DFT results

Compound & Symmetry & System & Method & Remark & Result \\
\hline
a-InZnO (In:Zn = 1:1) & - & O atom (bonded to 3 In and 1 Zn; 2.93 Å from the defect) at an O vacancy holding one H (charge +1; as H on metal; the missing O was bonded to 2 In and 2 Zn; nearest metals Zn at 1.9 Å, In at 2.1 Å, Zn at 2.6 Å, In at 3.0 Å and In at 3.6 Å) & r²SCAN & such values missed their lab check; a learned potential made the glass; the sign means little, as η is near 1 & ¹⁷O quadrupole coupling constant (C_Q) -2.16 MHz; EFG asymmetry parameter η 0.92 \\
single Rh-for-Ir substitution 0.6 Å under the terminating Si plane of IrSi(011) & - & c > a > b cell setting & BEEF-vdW on rescaled rev-vdW-DF2 geometries & the same calculation in rev-vdW-DF2 missed its lab check on pure metals & reaction energy ΔE for host + Rh(s) → Rh-substituted host + Ir(s) -0.32 eV; segregation energy E_seg with respect to the same type of site at a depth of 3.5 Å (negative if this site is favoured) 0.00 eV \\
antimony-doped diamond (Fd-3m, 0.781% of C sites substituted, 1.4×10²¹ cm⁻³) & - & periodic dopants in the neutral charge state, lattice vectors of the r2SCAN-relaxed undoped host & r²SCAN & the same calculation in HSE06 missed its lab check & spin–orbit coupling (SOC) correction to the optical mass for rigid-band filling of the pure host to the same electron density 0.0 % \\
a-InGaO (In:Ga = 1:2) & - & O atom (bonded to 3 Ga; 2.57 Å from the defect) at interstitial H (charge -1; as a hydroxyl; nearest metals Ga at 2.5 Å, Ga at 2.6 Å, In at 2.6 Å, Ga at 2.8 Å and In at 2.8 Å) & HSE06 on r²SCAN geometries & such values missed their lab check; a learned potential made the glass; metals trap two of the electrons, and in HSE06 such forms are almost never as stable as charge +1; includes a lasting rearrangement of the glass & ¹⁷O quadrupole coupling constant (C_Q) 4.23 MHz \\
a 2-atom Mo cluster on Si(100)-(2×1), with one H on each dimer atom & - & lowest form found, including any reaction with the surface & GGA-PBEsol & the same calculation in r2SCAN+rVV10 missed its lab check; an atom lies within the surface; the lowest form lies wholly beneath the top layer; it reacts with the surface, and a lower structure may well be missing & cluster binding energy per atom vs. separated adatoms on the surface (positive = bound) 0.17 eV; energy per atom relative to the bulk metal 2.08 eV; E_b/n relative to isolated gas-phase atoms (positive = bound) 5.04 eV \\
Ru(0001) with no preadsorbed species & - & band of the in-plane vibration of H bonded to three Ru (2 modes per cell) at the reacting site after the step Et* → CH2=CH2* + H* (earlier: Et is adsorbed alone), supercell cross-section 1.0 nm² & GGA-PBEsol & not checked against measurements; the product may have lower forms & infrared band strength per cell for out-of-plane polarisation 0.1 km/mol \\
tetragonal (P42/nmc) Hf0.5Zr0.5O2 with Al on 12.5% of the cation sites and Mo on 6.25% of the cation sites & - & stress-free, one quasi-random Hf13Zr13Al4Mo2O64 cell & HSE06 on r²SCAN+rVV10 geometries & not checked against measurements; the tetragonal cell is distorted, and is tetragonal only on average & highest occupied electronic level measured from that of the polar Pca2_1 structure, with energies lined up at the anions -0.15 eV; ΔE_C relative to the polar Pca21 phase (aligned at the anions) 0.27 eV \\
gas-phase ligand exchange Sc(Me-amd)Cp2 + AlCl3 → Sc(Me-amd)CpCl + AlCpCl2 & - & Me-amd: N,N'-dimethylacetamidinate & PW6B95-D3(BJ)//ωB97X-D3(BJ) & not checked against measurements & 298 K reaction enthalpy 18.2 kJ mol⁻¹ \\
amorphous InGaZnO_x (In/Ga/Zn molar ratio 5/1/3) & - & Zn atom (neighbours O at 1.95, 1.95 and 2.03 Å; H at 1.63 Å; nearest metal Zn at 2.70 Å; 1.63 Å from the defect) at an O vacancy holding one H (charge +1; as H on metal; the missing O was bonded to 2 In and 2 Zn; nearest metals Zn at 1.9 Å, Zn at 2.0 Å, In at 2.2 Å, In at 2.4 Å and Ga at 3.3 Å) & r²SCAN ΔSCF & not checked against measurements; a learned potential made the glass; without the cell's charged background, about 0.2 eV higher per unit of positive charge & Zn 2p core-level binding energy shift relative to the Zn average in the defect-free film 0.55 eV \\
β-Ga2O3 & C2/m & Be on Ga's site, on the Ga site with 4 O neighbours at a mean 1.84 Å, net spin 2 μB at charge +1 and 1 μB at charge 0 & HISS & the same atoms are lower as another defect; the host also self-traps holes; such values missed their lab check & vertical excitation energy from the VBM to the defect level, initial charge state +1 2.74 eV \\
In₂O₃ (amorphous) & - & O atom (bonded to 4 In; 2.62 Å from the defect) at interstitial H (charge +1; as a hydroxyl; nearest metals In at 2.6 Å, In at 2.6 Å, In at 2.6 Å, In at 2.7 Å and In at 2.8 Å) & r²SCAN & such values missed their lab check; a learned potential made the glass & ¹⁷O quadrupole coupling constant (C_Q) -2.99 MHz; EFG asymmetry parameter η 0.41 \\
loss of one H atom from adsorbed CH₃OH to the Mo(321) surface, leaving CH₃O* and H*, at a C₆H₆ precoverage of 1.2 per nm² & - & cell cross-section 1.67 nm^2 & rev-vdW-DF2 & this method missed its lab check on clean surfaces' barriers & E_a from the adsorbed reactant 0.33 eV; reverse activation energy relative to the separately adsorbed products 2.13 eV \\
reaction Ni(CH2CHCH2)Cp(g) + 21 O3(g) → Ni(s) + 8 CO2(g) + 21 O2(g) + 5 H2O(g) & - & - & ωB97M-V with measured sublimation enthalpies & this method missed its lab check & reaction enthalpy ΔH at T = 298 K -87.02 eV \\
amorphous In-Ga-Zn oxide (In:Ga:Zn = 1:2:1) & - & Ga atom (bonded to 4 O at 1.82 to 1.92 Å) (the lower in coupling of 2 such), defect-free, quenched sample 6 & r²SCAN with semicore states & such values missed their lab check; a learned potential made the glass; the sign means little, as η is near 1 & C_Q (e²qQ/h) of ⁷¹Ga -12.7 MHz \\
elementary step CNH* → CN* + H* on the Al/Cu-terminated θ-CuAl₂(101) surface & - & - & RPBE//rev-vdW-DF2 & not checked against measurements & surface reaction energy ΔE, each adsorbate in its own cell -0.30 eV \\
N on O's site in amorphous In-Zn oxide (In:Zn = 1:2) & - & at an O site originally bonded to Zn at 2.00 Å, In at 2.08 Å, Zn at 2.09 Å, In at 2.09 Å & HISS & a learned potential made the glass; not checked against measurements, and a related check on crystals missed; one site in one model; may include the glass's own relaxation; a lower form of another sort isn't counted & transition level (1−/1+) below E_c 0.54 eV \\